DFT results

Task: estimate the r2SCAN+D3(BJ)-ATM result for MgCd₂STe₂ [Cm, monoclinic].
Answer: electron band mass 0.16 mₑ

Q: What does r²SCAN give for a two-dimensional structure of SiP [R3m, rhombohedral] (4 layers)?
A: The electron band mass is 0.25 mₑ.

Q: What does rVV10 give for La₂PbI₂ [R-3m, rhombohedral] (remark: doubtful: the gap is so narrow that the bands may be inverted)?
A: The electron band mass is 0.31 mₑ.

Task: estimate the rev-vdW-DF2 result for PdSeICl [P-1, triclinic].
Answer: electron band mass 0.44 mₑ

Task: estimate the r2SCAN+D3(BJ) result for Ga₂Te₅ [C2/m, monoclinic].
Answer: electron band mass 0.42 mₑ

Task: estimate the rVV10 result for a two-dimensional structure of Sb₆SeTe₈ [C2/m, monoclinic] (1 layer).
Answer: electron band mass 0.10 mₑ

Task: estimate the HSE06 result for InSnBr₃ [R-3, rhombohedral] (remark: doubtful).
Answer: electron band mass 0.67 mₑ

Q: What does vdW-DF-cx give for Cd5HgTe6 [P31m]?
A: The electron band mass is 0.04 mₑ.